Computed values

With DFT (PBEsol), we obtain for CoNi$_{2}$Cu$_{4}$ (Immm) a N(E) within ~0.4 eV of E$_{F}$ of 0.956 states/eV per atom, a spin polarization around the Fermi energy of -45.86 % and a largest atomic spin magnetic moment of 1.655 μB.
Calculations on Bi substituting for Nb in C15 NbCo2 (Fd-3m) (1 in 8) with WC yield a N(E) within ~0.4 eV of E$_{F}$ of 1.469 states/eV per atom.
With BEEF-vdW, we obtain for iron incorporated on the nickel sublattice in Ni$_{2}$Zn$_{3}$Ge (Fd$\bar{3}$m) (sublattice concentration 1/8) a N(E) within ~0.4 eV of E$_{F}$ of 0.378 states/eV per atom, a spin polarization around the Fermi energy of -11.45 % and a largest atomic spin magnetic moment of 1.595 μB.
Calculations on a neutral iron monovacancy in LaFeSi$_{3}$ (I4mm) (25-site supercell) with HISS yield a N(E) within ~0.4 eV of E$_{F}$ of 0.275 states/eV per atom.
With r2SCAN+D3(BJ)-ATM, we obtain for Ba substituting for Y in YWO4 (C2/c) (1 in 4) a N(E) within ~0.4 eV of E$_{F}$ of 0.276 states/eV per atom.
With HSE06 hybrid DFT, we obtain for ZrFe$_{4}$P$_{2}$ (P4$_{2}$/mnm) a N(E) within ~0.4 eV of E$_{F}$ of 0.328 states/eV per atom, a spin polarization around the Fermi energy of -38.27 % and a largest atomic spin magnetic moment of 3.012 μB.
With DFT (PBEsol), we obtain for a neutral Cu-on-Pd antisite (5-fold site) in La2Pd3CuAl4 (P-4m2) (30-atom cell) a N(E) within ~0.4 eV of E$_{F}$ of 0.715 states/eV per atom.
With HSE06 hybrid DFT, we obtain for Pt$_{5}$NiCu$_{6}$ (Immm) (remark: doubtful: a missing or small moment may come from starting with too little spin, or none) a N(E) within ~0.4 eV of E$_{F}$ of 0.460 states/eV per atom.